Calculated properties

r2SCAN+rVV10 gives the band of the antisymmetric Mo-Cl stretch of Cl bonded to Mo (one mode per cell) at the reacting site before the step O-MoCl4* + N2H4 → O-MoCl3(NHNH2)* + HCl (earlier: MoCl5 binds at O-H and loses Cl as HCl) on α-cristobalite SiO$_2$(101) with a single-silanol density of 4.9 nm⁻² (1.6 nm² cell) (remark: not checked against measurements) an integrated IR absorption intensity per cell, polarised along the surface normal of 0.4 km/mol.
r2SCAN-D4//ωB97X-D3(BJ) predicts that the gas-phase ligand exchange Rh(MeCp)(chd) + Al(CH3)3 → Rh(CH3)(chd) + Al(MeCp)(CH3)2 (chd: 1,3-cyclohexadiene) (remark: not checked against measurements) has a H(TS) − ΣH(isolated starting reactants) at 298 K for step 1 of 2 on the singlet path of 50.2 kJ mol⁻¹.
ωB97X-D3(BJ) gives the gas-phase proton-transfer reaction Pt(CH$_2$CHCH$_2$)$_2$ + CH$_3$CH$_2$OH → Pt(CH$_2$CHCH$_2$)(CH$_3$CH$_2$O) + CH$_3$CHCH$_2$ a length of the first reactant's platinum–carbon bond undergoing reaction of 2.11 Å, a Mayer bond index for the Pt-C bond that reacts in the first reactant of 1.77, a Hirshfeld stockholder charge of the first reactant's platinum atom of 0.27 e, a second reactant's reacting H–O bond length of 0.96 Å and a H–O Mayer bond order in the second reactant (reacting bond) of 0.98.
DFT-PBEsol gives the band of the torsion of CH3 bonded to N (mixed with the skeletal bend at Hf bonded to Ge and three N; Hf-N stretch of N bonded to two C and Hf; 5 modes per cell) at the reacting site after the step Ge-H* + Hf(NMe2)4 → Ge-Hf(NMe2)3* + HNMe2 on hydrogen-terminated germanium (111) with one hydrogen atom on every surface atom (1.2 nm² cell) (remark: the product may have lower forms) a harmonic vibrational frequency (intensity-weighted average) of 314 cm⁻¹.
detailed balance with unit sticking on r2SCAN+rVV10//rev-vdW-DF2 predicts that 1,5-cyclooctadiene adsorbed on Ir(100) (cod: 1,5-cyclooctadiene) (remark: the same calculation in rev-vdW-DF2 missed its lab check on binding energies) has a log10 k$_{des}$ (s⁻¹) at 200 °C of -16.3, a log10 k$_{des}$ (s⁻¹) at 300 °C of -10.1 and a log10 k$_{des}$ (s⁻¹) at 400 °C of -5.8.
LAK on r2SCAN geometries predicts that an H atom (of a hydroxyl; nearest O at 0.973 and 2.12 Å; its O has Ga at 1.93 Å (which has 5 O), Zn at 2.08 Å (5 O), Zn at 2.16 Å (5 O)) at interstitial H (charge +1; as a hydroxyl; nearest metals Zn at 2.4 Å, Ga at 2.4 Å, Ga at 2.5 Å, Zn at 2.6 Å and Ga at 2.7 Å) in amorphous oxide of Ga and Zn in the atomic ratio 2:1 (remark: such values missed their lab check, which had only other elements; a learned potential made the glass) has a quadrupolar coupling C_Q(²H) of 0.273 MHz and an EFG asymmetry parameter η of 0.03.
HSE06 on r2SCAN geometries gives an O atom (bonded to 1 In, 1 Ga and 1 Zn; 3.85 Å from the defect) at interstitial H (charge -1; as a hydroxyl; nearest metals Zn at 2.4 Å, Ga at 2.4 Å, Ga at 2.6 Å, Ga at 2.8 Å and Zn at 3.1 Å) in amorphous In-Ga-Zn-O (In:Ga:Zn = 1:3:6) (remark: such values missed their lab check; a learned potential made the glass; metals trap two of the electrons, and in HSE06 such forms are almost never as stable as charge +1) a ¹⁷O NMR quadrupolar coupling parameter C_Q of 4.85 MHz.
r2SCAN on HSE06 geometries predicts that C on N's site next to Si on B's site in h-BN (space group P63/mmc) (at the measured lattice, charge +1, spin 1/2, about Cs symmetry, nucleus: N with 3 B at 1.43 to 1.46 Å, 3.21 Å from the atom with the most spin, mean of 2 alike) has an e²Qq/h (¹⁴N) of -0.18 MHz and an integrated spin magnetization in the atom's Voronoi volume of 0.016 electrons.
DFT-r2SCAN predicts that an O atom (bonded to 2 In and 2 Ga; 3.71 Å from the defect) at an O vacancy holding one H (charge +1; as H on metal; the missing O was bonded to 1 In, 1 Ga and 1 Zn; nearest metals Ga at 1.7 Å, In at 2.0 Å, Zn at 3.2 Å, Ga at 3.2 Å and In at 3.7 Å) in amorphous In-Ga-Zn-O (In:Ga:Zn = 3:2:1) (remark: such values missed their lab check; a learned potential made the glass; includes a lasting rearrangement of the glass; the sign means little, as η is near 1) has a ¹⁷O NMR quadrupolar coupling parameter C_Q of 2.24 MHz and an EFG asymmetry parameter η of 0.94.
r2SCAN ΔSCF gives an O atom (bonded to 2 Si at 1.62 to 1.65 Å with an angle of 141°; 1.9 Å from the defect's centre; 3.3 Å into the amorphous SiO2 from the electrode's outer plane) at an O vacancy (1.7 Å into the amorphous SiO2 from the electrode's outer plane) in a stack of amorphous SiO2 between W(110) electrodes with 1.8 more O per nm² (remark: atoms' shifts narrowly missed their lab check; one small model of the interface; the stack has a lower, rebuilt form; the oxide's binding energies are probably too high) a Fermi-level-referenced O 1s binding energy (calibrated with one measured line) of 531.95 eV.
B3LYP-D4/C-PCM gives the second intermediate in the aqueous cleavage of the Ti-N bond of Ti(OH)3-NHTi(OH)3 (a cluster model of the oxidised surface of a nitride of Ti) by H2PO4⁻ (3 further explicit waters, etchant at 1 mol/L, a path on which the metal first binds the new group; at this point: with the bond whole and a new group other than water on the metal) a r(Ti–N_leaving) of 2.089 Å.
HISS predicts that Zr-site Cd in baddeleyite (zirconia) (net spin 0 μB at charge 0 and 1 μB at charge -1) (remark: a lower electronic state was found; one charge is never the lowest (negative U); one vibration describes it poorly; from an extrapolated curve; such barriers missed their lab check, and real ones can be far lower) has a classical e⁻ capture barrier (CCD curve crossing, q$_{initial}$ = 0) of 0.04 eV and a Marcus barrier for electron capture in charge state 0 of 0.00 eV.
DFT-HSE06 gives interstitial O near the interface of amorphous HfO2 on amorphous SiO2 (6.0 Å into the amorphous HfO2 from interface 1, bonded to 2 O at charge +2, bonded to 3 Hf at charge -2) (remark: one site in one model; the defect moves or rebonds away from this site; its depth differs with its charge) a total spin magnetic moment (q = -2) of 0.00 μB, a closest-neighbor bond length of the O atom, to Hf, charge state -2 of 2.022 Å and an intrinsic atomic orbital (IAO) partial charge of O in charge state -2 of -0.73 e.
optB86b-vdW on r2SCAN geometries gives dissolved Ag in W (space group Pm-3n) (remark: the same calculation in r2SCAN missed its lab check) an equilibrium activation energy for diffusion by the interstitial mechanism, relative to its most stable site of 7.54 eV.
r2SCAN ΔSCF gives the Zr–Y complex ($\mathrm{Zr_{Hf}}$–$\mathrm{Y_{Hf}}$) in monoclinic hafnium oxide (space group P2$_1$/c) (charge -1, atom: Y with 7 O at 2.17 to 2.35 Å, part of the defect) (remark: such values missed their lab check, which had only other elements) an Y 3d core-level binding energy shift relative to substitutional Y on the Hf site in charge state -1 of 0.03 eV, an initial-state component of the Y 3d XPS chemical shift, referenced to yttrium substituting for hafnium in the -1 charge state of 0.04 eV and a final-state screening term in ΔE$_B$(Y 3d) relative to Y_Hf(q = -1) of -0.01 eV.
r2SCAN+rVV10//rev-vdW-DF2 gives the reaction SiH3Cl* → SiH2Cl* + H* on Ru/Si-terminated CsCl-type RuSi(110) precovered with 2.1 tmm per nm² (0.97 nm² cell, tmm: trimethylenemethane) (remark: the same calculation in rev-vdW-DF2 missed its lab check on clean surfaces' barriers; the clean surface's value is doubtful) a TS energy shift, covered minus clean surface, gas-referenced of -0.07 eV.
PBEsol ΔSCF on r2SCAN+rVV10 geometries gives a C atom (bonded to O and Mo, and to Cu of the surface) of intact adsorbed Mo(CO)6 on bare Cu2O(111) (coverage 0.81 per nm²) (remark: its lab check passed, but had no case like this; another termination may be more stable; the surface is metastable, as it has a lower form; partly dissociated, with a bond stretched by over 18%; includes a rearrangement of the slab; a bond of the surface opens; less sure, as electrons probably drifted into a level that the hole pulls down) a BE(C 1s) relative to E$_{vac}$ of the surface prior to adsorption (single-line experimental calibration) of 291.64 eV.
PBEsol ΔSCF on r2SCAN+rVV10 geometries gives a surface Si atom (bonded to F and 3 Si, and to O of the adsorbate; 1.4 Å below the adsorbate-free surface's top heavy atom) beside reacted RuO4 (split into O2Ru (on Si) and 2 × O (on Si)) on Si(100)-(2×1), with one F on each dimer atom (coverage 0.85 per nm²) (remark: its lab check passed, but had no case like this; other products may be lower) a BE(Si 2p3/2) relative to E$_{vac}$ of the surface prior to adsorption (single-line experimental calibration) of 106.88 eV and a Si 2p3/2 CLS relative to the substrate component of 1.25 eV.
DFT-r2SCAN predicts that an O atom (of a hydroxyl; neighbours Ga at 1.87 Å (which has 5 O), Ga at 1.98 Å (5 O); H at 0.964 Å; 0.96 Å from the defect) at interstitial H (charge +1; as a hydroxyl; nearest metals Ga at 2.5 Å, Ga at 2.5 Å, Ga at 2.8 Å, Ga at 2.8 Å and In at 3.0 Å) in amorphous In-Ga-Zn-O (In:Ga:Zn = 1:4:1) (remark: not checked against measurements; a learned potential made the glass; without the cell's charged background, about 0.2 eV higher per unit of positive charge; with the core hole its sign may differ) has an initial-state oxygen 1s core-electron binding energy minus its mean value in the film without defects of 0.61 eV and an initial-state ΔBE(O 1s) vs. the same atom without the defect of 1.03 eV.
RPBE predicts that Ta segregated to the coincidence interface between Cu(001) and TiN(001) (one solute atom per 0.83 nm², matched at 13:9 surface cells, rotated by 33.7°, TiN strained by 1.5% and 1.5%) (remark: not checked against measurements; an idealized interface, with no sites tried inside the TiN) has a lowest segregation energy, referenced to a substitutional site in bulk Cu (negative values favour segregation) of -1.42 eV.
r2SCAN-D4//PBE0-D3(BJ) predicts that the gas-phase reaction CF2C(OH)CHC(CF3)OH → CF3C(O)CHC(CF2)OH + H (remark: not checked against measurements) has a heat of reaction, ΔH, at 298 K of 262.0 kJ mol⁻¹.
PW6B95-D3(BJ)//ωB97X-D3(BJ) predicts that the gas-phase protolysis SiH(N(CH3)2)3 + HCOOH → Si(N(CH3)2)3(OCHO) + H2 (remark: the same calculation in ωB97M-V missed its lab check on activation energies) has a singlet TS enthalpy relative to isolated reactants (T = 298 K) of 102.1 kJ mol⁻¹.
LAK on r2SCAN geometries gives a Ga atom (bonded to 5 O at 1.88 to 2.06 Å) in amorphous oxide of In and Ga in the atomic ratio 2:1 (defect-free, quenched sample 4) (remark: such values missed their lab check; a learned potential made the glass) a ⁷¹Ga C_Q of -23.9 MHz.
transition-state theory on r2SCAN+rVV10 gives the reaction Ga(C2H5)3(g) → Ga(C2H5)2* + C2H5* (dissociative adsorption; Ga(C2H5)2 goes to the As atom and C2H5 to the Al atom) at two bonded surface atoms (bare Al and bare As) on bare AlAs(110) surface (1.36 nm² cell) (remark: this method missed its lab check on barriers; a lower path may exist) a log₁₀ of the first-order rate constant for reaction from the adsorbed state, in s⁻¹, at 400 °C of 10.7, a log₁₀ of the first-order rate constant for reaction from the adsorbed state, in s⁻¹, at 550 °C of 11.1 and a log₁₀ of the first-order rate constant for reaction from the adsorbed state, in s⁻¹, at 700 °C of 11.3.
DFT-r2SCAN gives boundary diffusion of the substitutional-Ni/Al-site-vacancy pair along the Σ3 (111) symmetric tilt boundary with [1-10] tilt axis in CsCl-type IrAl (remark: not checked against measurements) a defect segregation energy with respect to bulk IrAl (negative = bound) of 2.53 eV.
DFT-r2SCAN predicts that Si-site Ti in zircon-type ZrSiO$_4$ (remark: this charge state isn't settled) has a Bader charge of the Ti atom in charge state +2 of 2.21 e, a Bader charge of the Ti atom in charge state 0 of 2.23 e and a Bader charge of the Ti atom in charge state -1 of 2.00 e.
r2SCAN-D4//ωB97X-D3(BJ) predicts that the gas-phase ion-pair formation e⁻ + Sn(dmae)2 → Sn(dmae)⁺ + dmae⁻ + e⁻ (dmae: 2-dimethylaminoethoxo) (remark: not checked against measurements) has a thermochemical threshold E$_{th}$(0 K) of 7.64 eV.
DFT-r2SCAN predicts that W incorporated on an interfacial Al lattice site in a commensurate NiAl(110)/Ru(0001) heterostructure (one solute atom per 0.93 nm², matched at 8:15 surface cells, rotated by 30°, Ru strained by -0.2% and -2.2%) (remark: not checked against measurements; an idealized interface, with no sites tried inside the Ru; the conductor would break within itself first) has a free-surface segregation energy from a substitutional site in bulk NiAl, solute on the Ru fracture surface (negative if bound) of 1.85 eV.
LC-ωPBE + transition-state theory with a kT/h prefactor gives a Ge dangling bond back-bonded to three O atoms near the GeO$_2$/Ge(001) interface (3.7 Å into the amorphous GeO2 from interface 2, total charge 0, reaction: Ge• + H2O → Ge-OH + H) (remark: one path at one site in one model; the released atom ends up bonded, not free; the reactants have a lower arrangement; not checked against measurements) a log10 of the ZPE-corrected forward rate constant in s⁻¹ at 125 °C of -6.1 and a log10 of the ZPE-corrected forward rate constant in s⁻¹ at 400 °C of 1.9.
DFT-HSE06 gives a vacancy on an N site with Cl incorporated, near the interface of SiO$_2$ on Si$_3$N$_4$ (1.1 Å into the amorphous SiO2 from interface 1) (remark: one site in one model; the defect moves or rebonds away from this site; its rebonding leaves an atom further out short of a bond; not checked against measurements) a detachment energy of chlorine as a free atom, with the charge state staying at 0 of 0.85 eV, an E$_{bind}$ of Cl (isolated-atom reference, positive = stable against loss of the atom), E$_F$ at the amorphous Si$_3$N$_4$ VBM of 2.96 eV, an energy required to remove the Cl atom to a free atom, with the Fermi level at midgap of amorphous Si$_3$N$_4$ of 0.85 eV and an energy gain on capture of a free Cl atom (positive if bound), Fermi level at the a-Si$_3$N$_4$ conduction band minimum of -0.63 eV.
PBEsol on r2SCAN geometries predicts that one Y atom dissolved in the fluorosilicate dielectric (SiOF) with 7% F (Fermi level at mid-gap) (remark: not checked against measurements; the glass is a bond-switching model) has a ground-state charge state of 1 e.
rev-vdW-DF2 gives H loss from SiH$_3$CH$_3$* to form SiH$_2$CH$_3$* and H* on the Si-terminated (111) facet of C54-type TiSi$_2$ already bearing 10.3 Cl adatoms per nm² (1.36 nm² cell) (remark: the layer has a lower arrangement that the search missed; the barrier may be too high, as the path starts above the reactants' lowest state; the surface itself rearranges; counts from the reactant's rearranged layer; the top may be too high, as its layer is in a higher form than the reactant's; may include a further rebuilding of the surface) a length of the breaking Si-H bond in the transition state of 2.08 Å, a ν$_{imag}$ of the transition state (magnitude, slab frozen) of 729 cm⁻¹, a q$_{Bader}$(ads) at the TS of -0.20 e and a ZPE(TS) − ZPE(reactant state) of -0.04 eV.